First-principles data

Within DD-r²SCANH, Bi substituting for Se in BaYAgSSe2 (space group Cmcm) (1 in 12) (remark: doubtful) is found to have a calculated max. energy gap near E_F of 0.674 eV.